| compound | symmetry | method | result |
|---|---|---|---|
| CaPt2Si2 | #139 | r2SCAN | first-neighbor distance r(Pt–Si) 2.41 angstrom; first-neighbor distance r(Ca–Pt) 3.28 angstrom |
| C11H9AuCl3N | P-1 | r2SCAN+rVV10 | first-neighbor distance r(H–C) 1.08 angstrom; first-neighbor distance r(N–C) 1.34 angstrom; smallest carbon–carbon separation d_min 1.38 angstrom; first-neighbor distance r(N–Au) 2.05 angstrom; first-neighbor distance r(Au–Cl) 2.28 angstrom |
| Cs2Pu3RuO12 | #2 | r2SCAN+U | first-neighbor distance r(Pu–O) 1.89 angstrom; first-neighbor distance r(Ru–O) 1.91 angstrom; first-neighbor distance r(Cs–O) 3.29 angstrom |
| SrMn(CO3)2 | #148 | r2SCAN+U | first-neighbor distance r(C–O) 1.29 angstrom; first-neighbor distance r(Mn–O) 2.18 angstrom; first-neighbor distance r(Sr–O) 2.54 angstrom |
| L12 YAl3 | Pm-3m | r2SCAN | first-neighbor distance r(Y–Al) 3.00 angstrom |
| Cs2Ca(SeO3)2 | R-3m | r2SCAN | first-neighbor distance r(Se–O) 1.70 angstrom; first-neighbor distance r(Ca–O) 2.39 angstrom; first-neighbor distance r(Cs–O) 3.25 angstrom |
| Ta4InGeC2 | #187 | r2SCAN | first-neighbor distance r(Ta–C) 2.18 angstrom; first-neighbor distance r(Ta–Ge) 2.69 angstrom; first-neighbor distance r(Ta–In) 3.01 angstrom |
| Mg2UO2(PO4)2 | C2/m | r2SCAN | first-neighbor distance r(P–O) 1.53 angstrom; first-neighbor distance r(U–O) 1.88 angstrom; first-neighbor distance r(Mg–O) 2.05 angstrom |
| B2 ZrRu | - | r2SCAN | first-neighbor distance r(Zr–Ru) 2.82 angstrom |
| CrNi5Ir2 | #55 | r2SCAN | first-neighbor distance r(Ni–Ir) 2.52 angstrom; first-neighbor distance r(Cr–Ni) 2.56 angstrom |
| CrB2O6 | Ibam | r2SCAN | first-neighbor distance r(B–O) 1.38 angstrom; first-neighbor distance r(Cr–O) 1.65 angstrom |
| Mn2PdAu | Pmmm | r2SCAN | first-neighbor distance r(Mn–Pd) 2.70 angstrom; first-neighbor distance r(Mn–Au) 2.78 angstrom |